First-principles data

DFT (r2SCAN) run on ordered Cd0.75Zn0.25Te [#25] finished: V/N = 33.5 Å3/atom
mTASK run on BiGaO3 [#8] finished: conduction-band effective mass = 0.41 m0
DFT (PBEsol) run on ZnS [P3m1], +2.4% biaxial strain in the (0001) plane, other dimensions held finished: frequency of the lowest Γ-point optical mode (negative values denote imaginary frequencies) = 33.73 1/cm, average ε∞ = 6.085, polarization-averaged long-wavelength refractive index = 2.467, birefringence n∥ − n⊥ relative to the optic axis = -0.012 [experimental value: unstrained ZnS (phase not stated): electronic permittivity 5.13 (square of refractive index); unstrained ZnS (wurtzite, P63mc): size of the birefringence 0.004 (single crystal, at 1400 nm); unstrained ZnS (zincblende, F-43m): refractive index 2.25 (at 10600 nm)]
hybrid DFT (HSE06) run on rock-salt BaO [Fm-3m], at 8 GPa finished: calculated Eg = 3.02 eV [experimental value: BaO (cubic, Fm-3m) at ambient pressure: band gap 3.8 eV (300 K)]
BEEF-vdW run on Sc2Te [I4/mmm], -3% biaxial strain in the (001) plane finished: density of states within about 0.2 eV of the Fermi energy = 0.860 states/eV per atom, E_strained − E_unstrained = 16.88 meV atom⁻¹, half-trace of the in-plane stress tensor (compression negative) = -4.160 GPa
HSE06+D3 run on Ir2SOCl2 [#6] finished: Γ-point frequency of the computational cell's topmost phonon branch = 569.6 1/cm
DFT (r2SCAN) run on ScTiCuGa [#99] finished: density of states within about 0.2 eV of the Fermi energy = 0.882 states/eV per atom, mean carrier speed at the Fermi energy = 1.886 10⁵ m/s, Drude plasma energy ħω_p averaged over directions = 2.838 eV, bare in-plane plasma frequency ωp,ab = 3.132 eV, ħω_p,c = 2.130 eV, (ρλ)_avg over directions = 15.73 10⁻¹⁶ Ω m²
PBEsol+DMFT run on Ti2ZnAl [#139] finished: maximum long-time d-shell magnetic moment in the paramagnetic phase = 0.380 μ_B, maximum instantaneous local moment of a d shell = 1.707 μ_B, effective mass enhancement = 1.431
r2SCAN-L run on Sr2Au3Ge [#166], +1.5% biaxial strain in the (0001) plane, other dimensions held finished: density of states within about 0.2 eV of the Fermi energy = 0.417 states/eV per atom, E_strained − E_unstrained = 3.546 meV atom⁻¹, half-trace of the in-plane stress tensor (compression negative) = 1.980 GPa
hybrid DFT (HSE06) run on K2CdThTeS3 [Pm] finished: conduction-band effective mass = 0.59 m0
SCAN run on V2W3N5 [#187] finished: E_form = -0.67 eV per atom
hybrid DFT (HSE06) run on Ni3SnN [Pm-3m], -3% biaxial strain in the (111) plane finished: density of states within about 0.2 eV of the Fermi energy = 0.265 states/eV per atom